Relaxed structures from a DFT study of a free-standing 1.75 nm thick (001) film of Ni2Si (Pnma); 30 atomic layers, both faces Ni-terminated and cut 0.64 Å above the next Si layer

They can include metastable forms, forms that only their symmetry keeps from distorting, and reference structures, such as a clean host or a free molecule. Many lattices were held, and may come from another functional.

A film (20 Ni and 10 Si atoms), relaxed in PBEsol:
30
Lattice="3.6987 0 0 0 4.9354 0 0 0 31.9" pbc="T T F"
Ni 0.925 0.254 7.66
Si 2.774 3.991 8.117
Ni 2.774 1.684 8.522
Ni 0.925 3.266 9.312
Si 0.925 1.033 9.744
Ni 2.774 4.687 10.428
Ni 2.774 2.229 10.996
Si 0.925 3.49 11.623
Ni 0.925 0.829 12.02
Ni 2.774 4.076 12.874
Si 2.774 1.423 13.238
Ni 0.925 2.668 13.896
Ni 0.925 0.207 14.507
Si 2.774 3.897 15.154
Ni 2.774 1.625 15.522
Ni 0.925 3.31 16.378
Si 0.925 1.038 16.746
Ni 2.774 4.729 17.393
Ni 2.774 2.267 18.004
Si 0.925 3.513 18.662
Ni 0.925 0.86 19.026
Ni 2.774 4.106 19.88
Si 2.774 1.446 20.277
Ni 0.925 2.707 20.904
Ni 0.925 0.248 21.472
Si 2.774 3.902 22.156
Ni 2.774 1.669 22.588
Ni 0.925 3.252 23.378
Si 0.925 0.944 23.783
Ni 2.774 4.681 24.24

A film (20 Ni and 10 Si atoms), relaxed in r2SCAN:
30
Lattice="3.6987 0 0 0 4.9354 0 0 0 31.9" pbc="T T F"
Ni 0.925 0.248 7.662
Si 2.774 3.986 8.11
Ni 2.774 1.688 8.527
Ni 0.925 3.272 9.312
Si 0.925 1.039 9.742
Ni 2.774 4.693 10.419
Ni 2.774 2.234 11.004
Si 0.925 3.496 11.62
Ni 0.925 0.828 12.019
Ni 2.774 4.079 12.872
Si 2.774 1.417 13.242
Ni 0.925 2.667 13.888
Ni 0.925 0.207 14.514
Si 2.774 3.891 15.15
Ni 2.774 1.627 15.521
Ni 0.925 3.308 16.379
Si 0.925 1.044 16.75
Ni 2.774 4.728 17.386
Ni 2.774 2.269 18.012
Si 0.925 3.518 18.658
Ni 0.925 0.856 19.028
Ni 2.774 4.107 19.881
Si 2.774 1.439 20.28
Ni 0.925 2.701 20.896
Ni 0.925 0.243 21.481
Si 2.774 3.896 22.158
Ni 2.774 1.664 22.588
Ni 0.925 3.247 23.373
Si 0.925 0.95 23.79
Ni 2.774 4.687 24.238
